## NaIBr2 (11-20) (P6_3/mmc), 11.5 Å film
HSE results
calculated bandgap: 2.50 eV

## americium(II) iodide (AmI2) (P2_1/c), (001) face, 7.6 Å film
PBEsol+U results
highest spin magnetic moment among all atomic sites: 6.683 μ_B

## RhNiCuGa (F-43m), (110) surface, 4.1 Å film
r²SCAN results
avg. NN distance r_NN: 2.472 Å
height difference between the highest and lowest nuclei in the film: 2.323 Å
minimum interatomic distance: 2.458 Å

## Pt5Ge (C2/m), (110) surface, 8.9 Å film
HSE results
remark: doubtful: it includes the strain energy of another functional's geometry
E_surf: 1.59 J/m2

## Sr3Pd2Ge4, (110) film, about 8 Å thick (on the ordered crystal's own axes)
vdW-DF3-opt2 results
electronic DOS in a window of about ±0.2 eV centered on the Fermi energy: 0.622 states/eV per atom

## WSTe, neutral antisite W on the Te sublattice (W_{Te}) in a sheet, 48-atom cell
HISS results
remark: doubtful
electron affinity χ: 4.75 eV

## ordered ZrCuGe0.5Si0.5P (P-4m2), neutral antisite Ge on the Si sublattice (Ge_{Si}), 32-atom cell
GGA-PBEsol results
electronic DOS in a window of about ±0.4 eV centered on the Fermi energy: 0.168 states/eV per atom

## A15 V3Pd, Li substitutional on vanadium (Li_{V}), 1 in 24
r²SCAN results
electronic DOS in a window of about ±0.4 eV centered on the Fermi energy: 1.138 states/eV per atom

## Ca2NiTe4O10Cl2 (P-1)
HSE results
unit-cell parameter a: 5.501 Å
unit cell dimension b: 7.185 Å
c-axis length: 8.774 Å

## palladium(II) selenide (PdSe) (R3m), (11-20) face, 15.9 Å film
r²SCAN results
avg. NN distance r_NN: 2.517 Å
height difference between the highest and lowest nuclei in the film: 14.49 Å
minimum interatomic distance: 2.482 Å

## La3Au3Sb4 (I-43d), Ag substitutional on Au (Ag_{Au}), 1 in 12
r²SCAN results
substitution energy: 0.61 eV

## Cr3Si-type Mo3Pt, Nb substitutional on Mo (Nb_{Mo}), 1 in 24
r²SCAN+SOC results
remark: doubtful: it includes the strain energy of another functional's geometry
substitution energy: -0.58 eV

## TeSe2 (R-3m), sheet, 3 layers
r²SCAN+D3(BJ) results
cleaving energy: 0.36 J/m2

## PdAuBi6 (11-20) (R-3), 7.0 Å film
r²SCAN results
electronic DOS in a window of about ±0.2 eV centered on the Fermi energy: 0.299 states/eV per atom

## Fe2CoNi (R3m), (11-20) surface, 3.7 Å film
LDA results
net magnetic moment μ: 2.02 μ_B/atom

## TaWN (P3m1)
GGA-PBEsol results
remark: without LO-TO splitting
top zone-centre optical mode: 531 1/cm

## Al4GeSiO10 (Amm2)
AM05 results
calculated largest energy gap near the Fermi level: 4.649 eV
calculated energy separation between the highest filled and lowest empty states: 4.649 eV

## Hf3Cr3AsP2 (P-62m)
WC results
electronic DOS in a window of about ±0.4 eV centered on the Fermi energy: 0.705 states/eV per atom

## MnNi6Sb (P-6m2), Pt substitutional on Ni (Pt_{Ni}) (site 2 of 2), 1 in 18
GGA-PBEsol results
remark: not the ground state
substitution energy: -0.10 eV

## La4AuAg2Ga (R-3m)
HSE results
remark: doubtful: it includes the strain energy of another functional's geometry
enthalpy of formation: -0.51 eV atom⁻¹

## La2Y3LuO9 (P3m1), neutral H interstitial defect (H_{i}), 45-atom cell, from the pure elements
r²SCAN+D3(BJ)-ATM results
remark: doubtful: it includes the strain energy of another functional's geometry
E_form: 2.16 eV

## MnAuO3 (P21/m)
PBEsol+DMFT results
remark: not the ground state
largest long-lived d-shell local moment in the paramagnetic state: 3.864 μ_B
max. d-shell μ_inst: 3.951 μ_B

## V10Mo (C2/m), (100) surface, 15.9 Å film
r²SCAN+D3(BJ)-ATM results
electronic DOS in a window of about ±0.2 eV centered on the Fermi energy: 1.287 states/eV per atom

## BaLa2SnO6 (P2_1/c), Pb substitutional on Sn (Pb_{Sn}), 1 in 4
GGA-PBEsol results
substitution energy: 2.58 eV

## Ti6MoCu (I4/mmm), neutral Mo-site vacancy (V_{Mo}), 32-atom cell
GGA-PBEsol results
electronic DOS in a window of about ±0.4 eV centered on the Fermi energy: 1.315 states/eV per atom

## magnesium boron nitride (Mg3BN3) (P4/mmm), Be substitutional on B (Be_{B}), 1 in 8
HSE results
calculated largest energy gap near the Fermi level: 1.345 eV
calculated energy separation between the highest filled and lowest empty states: 0.000 eV
cell spin magnetic moment: 1 μ_B
highest spin magnetic moment among all atomic sites: 0.130 μ_B

## Y3PdNiCuAl3 (P3)
OFR2 results
electronic DOS in a window of about ±0.4 eV centered on the Fermi energy: 0.698 states/eV per atom

## Ta2Ti2Mo5 (Fmm2)
LDA results
electronic DOS in a window of about ±0.4 eV centered on the Fermi energy: 0.961 states/eV per atom

## Zr2Zn3In3 (Pmmm)
GGA-PBEsol results
electronic DOS in a window of about ±0.4 eV centered on the Fermi energy: 0.285 states/eV per atom

## Rb2CaNiF6 (Fm-3m), neutral Ca-on-Rb antisite, 30-atom cell
PBE0 results
calculated largest energy gap near the Fermi level: 2.977 eV
calculated energy separation between the highest filled and lowest empty states: 0.391 eV
cell spin magnetic moment: 5 μ_B
highest spin magnetic moment among all atomic sites: 1.806 μ_B

## Mo6NiRh (Pm-3)
LDA results
volume: 14.2 Å^3/atom

## LaSc2Al2 (100) (P4/mbm), 4.3 Å film
HISS+SOC results
work function: 3.92 eV